{"compound": "thermal ALD of ScSi on Sc/Si-terminated ScSi(010) (axes c < a < b) from ScBr3, then SiHCl3, then H2", "system": "doses: 10 Pa for 2 s then 100 Pa for 10 s then 100 Pa for 10 s, with 5 s purges", "method": "a mean-field microkinetic model on optB88-vdW//rev-vdW-DF2 (worse than guessing on published processes)", "remark": "this model missed its lab check; depends on steps whose barriers are unknown; the model has no silicide that is richer in Si; some by-products' volatility is assumed; saturation is unsure, as dense layers rebuild the surface; no growth of ScSi; that may be false, as this functional puts deposition too far uphill; the cycles swing, perhaps falsely, and their mean is taken", "net Sc growth per cycle at 400 °C [atoms/nm²]": 0.10}